First-principles data

Task: estimate the ωB97M-V/SMD//B3LYP-D4 result for the SiO<sub>2</sub> model cluster SiF<sub>3</sub>-OSiH<sub>3</sub> at the second intermediate of its silicon–oxygen bond cleavage by HF in aqueous medium (6 further explicit waters, etchant at 1 mol/L, associative path; at this point: adduct).
Answer: Si-O Wiberg bond order (bond to the leaving group) 0.50, intrinsic atomic orbital charge on the central Si 1.97 e and intrinsic atomic orbital charge on the leaving O -0.97 e

Task: estimate the HSE06 on r2SCAN geometries result for Bi_As at the As core of the 90° Shockley partial dislocation in GaAs (gallium arsenide) [F-43m] (Burgers vector 1/6⟨112⟩, line along ⟨110⟩, glide plane (111), core structure: glide set, with the double-period reconstruction, one defect per 16.0 Å of line) (remark: the same calculation in r2SCAN missed its lab check in Si).
Answer: binding energy to the dislocation (positive if they attract, Fermi level 0.25 eV above the valence band) 0.52 eV and binding energy to the dislocation (positive if they attract, Fermi level 1.11 eV above the valence band) 0.97 eV

Q: What does DFT-PBEsol give for perovskite SrZrO3 with 2 Bi for Sr and 1 Sr vacancy in 8 formula units (lowest arrangement found, stress-free, space group Pm, pseudocubic axes a ≤ b ≤ c) (remark: the same calculation in r2SCAN+rVV10 missed its lab check; the cell is polar, so this may be a frozen ferroelectric's response)?
A: The soft-mode frequency along a is 64 cm-1, the soft-mode frequency along b is 215 cm-1, the soft-mode frequency along c is 56 cm-1, the soft-mode share of the ionic permittivity along a is 0.10, the soft-mode share of the ionic permittivity along b is 0.17 and the soft-mode share of the ionic permittivity along c is 0.20.

Task: estimate the r2SCAN+rVV10 result for the reaction In* + 3 F* + 2 Hdmae(g) → In vacancy + InF(dmae)2(g) + 2 HF(g) (dmae = 2-dimethylaminoethoxide) at a top In atom (originally bonded to 3 O and 3 F) on fluorinated bixbyite In<sub>2</sub>O<sub>3</sub>(111) with 3.4 F/nm² (1.78 nm² slab cell) (remark: this method missed its lab check on which materials etch).
Answer: overall reaction energy per atom removed 5.26 eV